Calculated properties

Formula	Space group	Case	Theory	Electron work function [eV]
Zr₃Ti₂Zn	-	thin film exposing the (110) face, t ≈ 9 Å, outermost Ti atoms replaced with Mn	vdW-DF3-opt1	3.68
SrMgPd₂Ga(1 0 0) surface	#119	film thickness 4.2 Å	r2SCAN+SOC	3.13
Y₂Ni₃(1 1 0) surface	#64	film thickness 8.8 Å	r2SCAN	3.36
Y₃AsS₂(1 0 0) surface	#71	film thickness 7.9 Å	r2SCAN	2.86
MoPt₅(101̄0) surface	#189	film thickness 8.3 Å	r2SCAN	5.34
Sr₂PdAl(112̄0) surface	#160	film thickness 13.1 Å	HSE03	2.84
TiPt	Pnma	(001) surface, 5.4 Å film	PBEsol	4.23
SrTiSn₃(112̄0) surface	#194	film thickness 10.4 Å	HISS	4.18